With r²SCAN, we obtain for Ag2SeO4 (silver selenate) (I-42m) a highest phonon frequency of 858 cm-1, a highest longitudinal phonon frequency at gamma of 858 cm-1, a mean phonon frequency of 304 cm-1, a Debye temperature of the mean phonon frequency of 583 K, a widest phonon gap of 337 cm-1 and a zero point energy of 56.5 meV/atom.